We ran DFT-r2SCAN on the (110) facet of cubic TaCoCuAl (space group No. 216) (t<sub>film</sub> = 8.4 Å) and found that its vacuum work function is 4.71 eV. When a neutral Fe vacancy in CaFeSn3 (space group I4mm) (25-atom cell) is calculated with PBEsol+DMFT, the maximum long-time d-shell magnetic moment in the paramagnetic phase is 1.047 Bohr magnetons and the largest instantaneous d-electron local moment is 1.986 Bohr magnetons. We ran DFT-HSE06 on neutral Ti on the Sb site (next to 10 Ti) in tetragonal Ti<sub>10</sub>PtSb<sub>5</sub> (space group No. 97) (32 atoms per supercell) and found that its DOS within ~0.4 eV of E<sub>F</sub> is 0.582 states/eV per atom. When a neutral Ni vacancy defect in tetragonal CaNiSi<sub>3</sub> (space group No. 107) (25 atoms per supercell) is calculated with DFT-PBEsol, the DOS within ~0.4 eV of E<sub>F</sub> is 0.304 states/eV per atom. We ran revTPSS on substitutional Sn on the Sb site in trigonal CdSb<sub>2</sub>O<sub>6</sub> (space group No. 162) (1/6 substitution) and found that its total magnetic moment per cell is 1 Bohr magnetons and its maximum atom-resolved spin moment is 0.087 Bohr magnetons. When monoclinic Zn<sub>15</sub>CdS<sub>10</sub>Te<sub>6</sub> (space group No. 8) (near configuration) is calculated with DFT-PBEsol, the energy of the pair relative to the two isolated defects is -0.014 eV. We ran PET-MAD-S 1.6 (machine-learned potential) on the (110) facet of orthorhombic Cd<sub>2</sub>OS (space group No. 36) (t<sub>film</sub> = 10.5 Å) (remark: doubtful: the cells may differ in a second way, such as a distortion that only some of them made, so their differences needn't come from the stated change) and found that its surface energy is 0.62 J/m^2. When substitutional W on the Sc site (3-fold site) in hexagonal Sc<sub>4</sub>GaN<sub>3</sub> (space group No. 194) (doped with 12.5% tungsten) is calculated with WC, the DOS within ~0.4 eV of E<sub>F</sub> is 0.302 states/eV per atom.